With r2SCAN meta-GGA, we obtain for a neutral nitrogen vacancy defect in Mg2VN3 (Cc) (nitrogen chemical potential at its upper limit) an E_form of 2.4 eV.
Calculations on a neutral nitrogen vacancy defect in Hf2Zr3N4 (P-3m1) (nitrogen chemical potential at its upper limit) with r2SCAN meta-GGA yield an E_form of 3.5 eV.
Calculations on a neutral N vacancy in NbN (Fm-3m) (N-rich) with r2SCAN meta-GGA yield an E_form of 0.7 eV.
With r2SCAN meta-GGA, we obtain for a neutral gallium vacancy defect in Ca2Rh3Ga9 (C2/c) (gallium chemical potential at its upper limit) an E_form of 1.4 eV.